According to HSE06, Sn on Hf's site next to W on Hf's site in monoclinic HfO2 in P21/c (charge -2, spin 1, about C1 symmetry, nucleus: Hf with 7 O at 2.04 to 2.24 Å, 3.39 Å from the atom with the most spin) (remark: hardly checked against measurements for such a metal; the isotropic part lacks core polarization) has an isotropic component of the ¹⁷⁷Hf hyperfine tensor of 9.01 MHz and a dipolar ¹⁷⁷Hf hyperfine coupling constant T (A∥ = a_iso + 2T) of 0.26 MHz.